DFT results

## W2N (I41/amd), free-standing 0.75 nm thick (101) film, 12 atomic layers, both faces W-terminated and cut 0.94 Å above the next N/W layer
r2SCAN results
remark: magnetic here, unlike the bulk, perhaps spuriously; functionals differ widely on its moments; another spin state competes
largest atomic magnetic moment: 0.40 μB
lowest atomic magnetic moment (negative if opposed to the largest): -0.09 μB
net sum of the atomic magnetic moments (per 12-atom cell): 0.70 μB

## Ta (Im3̄m), free-standing 1.97 nm diameter [111] nanowire, 48-atom repeat unit
PBEsol on rescaled r²SCAN geometries results
largest atomic magnetic moment: 0.00 μB

## CoSi (P2₁3), free-standing 0.76 nm thick (111) film, non-symmetric slab of 12 atomic layers, top terminated by Co at 0.71 Å above the next Si plane, ordered N adsorbate layer at 3 atoms/nm² on that face
RPBE on rescaled r²SCAN geometries results
remark: functionals differ widely on its moments
largest atomic magnetic moment: 0.69 μB
lowest atomic magnetic moment (negative if opposed to the largest): -0.02 μB
net sum of the atomic magnetic moments (per 25-atom cell): 5.37 μB

## MoSi₂ (I4/mmm), cleavage through a sheet of Fe on Mo sites in the (001) plane, C11b structure, 2.44 Fe per nm² or 1 per 4 primitive cells of the plane, charge-neutral cell, cleaved between atomic planes 1.33 Å apart, Si-terminated on both sides
r2SCAN results
largest atomic magnetic moment (at a rigid opening of 0.25 Å): 1.92 μB
largest atomic magnetic moment (at a rigid opening of 0.45 Å): 1.98 μB
largest atomic magnetic moment (at a rigid opening of 0.56 Å): 2.00 μB
largest atomic magnetic moment (at a rigid opening of 0.65 Å): 2.02 μB
largest atomic magnetic moment (at a rigid opening of 0.9 Å): 2.07 μB
largest atomic magnetic moment (at a rigid opening of 1.4 Å): 2.06 μB

## MoP (P6̄m2), free-standing 1.13 nm thick (11-20) film, 7 layers of atoms, upper face decorated with ordered chlorine adatoms at an areal density of 5.6 nm⁻²
r2SCAN results
remark: magnetic here, unlike the bulk, perhaps spuriously; functionals differ widely on its moments
largest atomic magnetic moment: 1.41 μB
lowest atomic magnetic moment (negative if opposed to the largest): -0.03 μB
net sum of the atomic magnetic moments (per 15-atom cell): 1.94 μB